DFT results

According to MACE-MPA-0 (machine-learned potential), ScVO3 (R3c) has a bulk modulus K of 180 GPa.
According to MACE-MPA-0 (machine-learned potential), LuScIn2N4 (Cmmm) has a bulk modulus K of 184 GPa.
At the PET-MAD-S 1.6 (machine-learned potential) level, Si<sub>3</sub>Ge<sub>2</sub>Sn (I-4m2) shows a bulk modulus K of 71 GPa.
According to PBEsol, Pt<sub>4</sub>WHf (Pmmm) has a bulk modulus K of 271 GPa.
At the PET-OMat-S (machine-learned potential) level, Y2LuCd3 (P-3m1) shows a bulk modulus K of 56 GPa.
At the PBEsol level, La<sub>4</sub>As (Pm-3m) shows a bulk modulus K of 42 GPa.
According to MACE-MPA-0 (machine-learned potential), As<sub>2</sub>Te<sub>2</sub>Se (Immm) has a bulk modulus K of 39 GPa.
At the PBEsol level, LuSbS4 (C2/c) (remark: doubtful: it relaxed to a cell whose proportions differ from the given one's by over 8%) shows a bulk modulus K of 76 GPa.
At the MACE-MPA-0 (machine-learned potential) level, AlPtRhMn (F-43m) (remark: doubtful: the cell is unstable against strain in DFT) shows a bulk modulus K of 200 GPa.
According to r²SCAN, scandium oxyorthosilicate (Cmc2<sub>1</sub>) has a bulk modulus K of 141 GPa.
At the PBEsol level, SnZn<sub>3</sub>S<sub>2</sub>Se<sub>2</sub> (Cmmm) shows a bulk modulus K of 79 GPa.
According to PBEsol, Sn<sub>3</sub>IrLa (I4mm) has a bulk modulus K of 89 GPa.
According to SevenNet-0 (machine-learned potential), CsCaCO3F (P-6m2) has a bulk modulus K of 47 GPa.
At the PBEsol level, Cd2SnPbAs4 (I-42m) shows a bulk modulus K of 52 GPa.
At the PET-OMAD-S (machine-learned potential) level, NbCaP<sub>2</sub> (R-3m) shows a bulk modulus K of 98 GPa.
At the SevenNet-l3i5 (machine-learned potential) level, Ta<sub>2</sub>La<sub>5</sub>O<sub>12</sub> (C2/m) shows a bulk modulus K of 135 GPa.
According to r²SCAN, V<sub>7</sub>Ge (Pm-3) has a bulk modulus K of 194 GPa.
At the SevenNet-l3i5 (machine-learned potential) level, Al<sub>2</sub>In<sub>3</sub>Sb<sub>2</sub>As<sub>3</sub> (R3m) shows a bulk modulus K of 49 GPa.
At the PBEsol level, V<sub>2</sub>Zr<sub>2</sub>CN<sub>3</sub> (Cmmm) shows a bulk modulus K of 263 GPa.
At the SevenNet-0+D3(BJ) (machine-learned potential) level, Al2SnSi3O11 (P1) shows a bulk modulus K of 57 GPa.
At the PET-OMAD-S (machine-learned potential) level, GaBP<sub>2</sub> (P-4m2) shows a bulk modulus K of 115 GPa.
According to PBEsol, Ag2Sb (C2/c) has a bulk modulus K of 91 GPa.
According to PBEsol, rock salt indium nitride has a bulk modulus K of 179 GPa. When InN (Fm-3m) is measured, the bulk modulus is 170 GPa (rocksalt).
At the PBEsol level, AgAu<sub>4</sub>Ni (P4/mmm) shows a bulk modulus K of 169 GPa.
At the PBEsol level, Sr<sub>3</sub>BaO<sub>3</sub> (R3m) shows a bulk modulus K of 41 GPa.
According to PET-OMAD-S (machine-learned potential), Ti<sub>2</sub>Zr<sub>2</sub>SiGe (Imma) has a bulk modulus K of 121 GPa.
According to PBEsol, delafossite YCuO2 (R-3m) (remark: doubtful: it relaxed to a cell whose proportions differ from the given one's by over 8%) has a bulk modulus K of 127 GPa.
According to HSE06, Ni<sub>2</sub>TiZrGe<sub>4</sub> (P4mm) has a bulk modulus K of 131 GPa.
According to PBEsol, GaAl2BAs4 (P3m1) has a bulk modulus K of 79 GPa.
At the HSE06 level, ScY<sub>2</sub>AgC (P4/mmm) shows a bulk modulus K of 83 GPa.
At the PET-OMAD-S (machine-learned potential) level, BiMgCa (I4/mmm) shows a bulk modulus K of 38 GPa.
At the HSE06 level, TaCu2In (Fm-3m) shows a bulk modulus K of 151 GPa.